Computed values

## Ti2Ni3Si4 [P-3m1, no. 164]
PET-OMat-S (machine-learned potential) results
C44: 40.23 GPa
Poisson's ratio from the Hill-averaged bulk and shear moduli: 0.348
longitudinal wave speed cL in a polycrystal: 6.428 km s⁻¹
transverse elastic wave velocity in the polycrystal: 3.105 km s⁻¹
Debye temperature from elastic constants: 428.1 K

## PbSi3C2Ge2 [Fmm2, no. 42]
DFT-r2SCAN results
remark: doubtful: the k-mesh, or the interpolation on it, may be too coarse
lattice parameter along the a axis: 6.461 Å
lattice parameter b: 7.879 Å